- Ta2LuYO8 (space group P2): SevenNet-l3i5 (machine-learned potential) formation energy -3.3 eV per atom
- Zr2BiCsO6 (space group P4/mmm): MACE-MPA-0+D3(BJ) (machine-learned potential) formation energy -2.6 eV per atom
- W3MoSe6Te2 (space group Pmm2): PBE+D3(BJ) formation energy -0.5 eV per atom
- GdLiCs2Cl6 double perovskite: PBE+U formation energy -2.5 eV per atom
- HfSnGe2O8 (space group I-4m2): LDA formation energy -2.4 eV per atom
- ordered WS1.5Te0.5 (space group P3m1): r2SCAN+rVV10 (remark: doubtful: it includes the strain energy of another functional's geometry) formation energy -0.7 eV per atom
- ordered SnS1.5Se0.5 (space group P3m1): rev-vdW-DF2 formation energy -0.5 eV per atom
- ordered ZnS0.5Se0.5 (space group P3m1): PET-OMAD-S (machine-learned potential) formation energy -0.7 eV per atom
- ordered Na0.5K0.5HS (space group Pccm): PET-OMat-S (machine-learned potential) (remark: doubtful: it relaxed to a cell whose proportions differ from the given one's by over 8%) formation energy -0.7 eV per atom
- Pd2MnBa (space group P4/mmm): GGA-PBE (remark: doubtful: it includes the strain energy of another functional's geometry) formation energy -0.1 eV per atom
- MoHfN2 (space group P-6m2): MACE-MPA-0 (machine-learned potential) formation energy -0.8 eV per atom
- PtHfS4 (space group P2/m): rVV10 formation energy -1.0 eV per atom